Compound; Symmetry; Case; Functional; Remark; Result
IrAl2 intermetallic; No. 189; (10-10)-oriented surface, film thickness 18.4 Å; DFT-PBEsol; -; density of states within about 0.2 eV of the Fermi level 0.343 states/eV per atom
Y4Ga2N; I4/mmm; -; DFT-PBEsol; -; "elastic constant C33 128.3 GPa; elastic constant C44 17.71 GPa; Poisson's ratio (Hill average) 0.301; longitudinal speed of sound in a polycrystal 4.860 km/s; transverse speed of sound in a polycrystal 2.595 km/s; elastic Debye temperature 305.4 K"
Zr2NbIn intermetallic; No. 123; (110)-oriented surface, film thickness 7.5 Å; DFT-PBEsol; -; work function 4.3 eV
InHBr; No. 12; (001)-oriented surface, film thickness 4.5 Å; HSE03; -; computed smallest direct gap 3.522 eV
Ti2Cr2C3N; R-3m; neutral C vacancy (next to 6 Cr), 32-atom cell; DFT-r2SCAN; -; "density of states within about 0.4 eV of the Fermi level 0.460 states/eV per atom; spin polarisation near the Fermi level 31.15 %; net spin moment of the cell 12.51 μB; largest spin moment on one atom 1.893 μB"
CdAl4SbAs3Se; No. 6; -; DFT-HSE06; -; mean distance from As to its 4 nearest neighbours 2.491 Å
LaYGa2Al2 intermetallic; No. 164; -; OFR2; -; density of states within about 0.2 eV of the Fermi level 0.501 states/eV per atom
calcium nickel arsenide (CaNi6As4); No. 187; -; DFT-HSE06; -; density of states within about 0.4 eV of the Fermi level 0.346 states/eV per atom
barium cobalt nitride (Ba2CoN2); -; (001) surface slab, about 13 Å thick, orientation given in the ordered crystal's axes, with oxygen in place of the outermost nitrogen; DFT-HSE06; doubtful; computed band gap 0.6 eV
zirconium platinum selenide (ZrPt2Se6); No. 164; Ta on the Zr site, 1 out of 4; PET-OMat-S (machine-learned potential); doubtful: it includes the strain energy of another functional's geometry; substitution energy 1.8 eV
Cs2SnCl6 (cesium chlorostannate); No. 164; neutral Sn interstitial, 27 atoms per supercell, pure elements as reference; DFT-r2SCAN; -; defect formation energy 0.4 eV
yttrium iron fluoride (YFeF6); No. 12; (100)-oriented surface, film thickness 7.9 Å; HISS; -; largest spin moment on one atom 4.336 μB
TiNb2N3; P-6m2; P substituting for N (next to 6 Nb), 1 in 12; DFT-HSE06; -; density of states within about 0.4 eV of the Fermi level 0.310 states/eV per atom
ordered NiZr0.25Ti0.75; No. 139; -; DFT-PBEsol; -; energy of formation -0.3 eV/atom
ordered In0.5Ga0.5Te; No. 140; (101)-oriented surface, film thickness 5.2 Å; DFT-PBEsol; -; ionization energy 4.6 eV
HgZn3Se4; Pmn21; Cd substituting for Zn (site 2 of 2), 8.33% Cd; DFT-HSE06; -; "computed widest gap near the Fermi level 1.557 eV; computed gap between filled and empty levels 1.557 eV"
RbK2NbO4; I-42m; (100) surface, 8.9 Å film; DFT-HSE06; -; computed band gap 3.8 eV
HfPdSi2; Pmc21; (010) surface, 20.9 Å film; DFT-r2SCAN; -; surface energy 2.6 J/m2
BaMgS2O8; No. 148; Nb on the S site, 1 out of 8; DFT-r2SCAN; -; "net spin moment of the cell 1 μB; largest spin moment on one atom 0.245 μB"
Hf5Sn3B4N4; No. 8; -; DFT-r2SCAN; doubtful: it includes the strain energy of another functional's geometry; energy of formation -0.7 eV/atom
Pd2In; Pnma; (010) surface, 8.4 Å film; MS-B86bl; doubtful: it includes the strain energy of another functional's geometry; surface energy 1.3 J/m2
Mg5In2Sn2; -; (001) film, about 12 Å thick (on the ordered crystal's own axes), with Cd for the outermost In; DFT (LDA); doubtful; density of states within about 0.2 eV of the Fermi level 0.311 states/eV per atom
Sc3CoIn2 intermetallic; No. 123; neutral In vacancy defect, 24-atom host supercell; DFT-PBEsol; -; "density of states within about 0.4 eV of the Fermi level 0.719 states/eV per atom; spin polarisation near the Fermi level -5.73 %; net spin moment of the cell 0.755 μB; largest spin moment on one atom 0.785 μB"
TiVCSi; No. 25; neutral antisite vanadium on the Ti sublattice (12-fold site), 32-atom host supercell; v2-sregTM; -; density of states within about 0.4 eV of the Fermi level 0.631 states/eV per atom
titanium tungsten molybdenum silicide (TiWMo2Si8); No. 123; neutral W vacancy defect, 48 atoms per supercell, pure elements as reference; TM; doubtful: it includes the strain energy of another functional's geometry; defect formation energy 4.4 eV
Hf3Rh2CuGaAl2; No. 38; -; PET-OMAD-S (machine-learned potential); -; lowest optical phonon at the zone centre (negative if imaginary) 86.34 cm⁻¹
MgHfPt2SbAs; Fdd2; -; DFT-r2SCAN; -; energy of formation -0.9 eV/atom
sodium mercury selenide (NaHgSe); No. 12; (010)-oriented surface, film thickness 13.4 Å; r2SCAN-L; -; ionization energy 4.9 eV
L21 CeCu2In; -; (110)-oriented surface, film thickness 7.0 Å; DFT-r2SCAN; -; "density of states within about 0.2 eV of the Fermi level 1.958 states/eV per atom; spin polarisation near the Fermi level 58.03 %; largest spin moment on one atom 0.791 μB"
Sc2PdAg intermetallic; No. 225; (110)-oriented surface, film thickness 4.7 Å; vdW-DF3-opt2; -; work function 3.7 eV
ordered Sn0.25Ge0.125Si0.625; No. 156; -; DFT-HSE06; -; computed gap between filled and empty levels 0.174 eV
Sr2YSbO6; R-3; -; DFT-PBEsol; -; volume 14 Å³/atom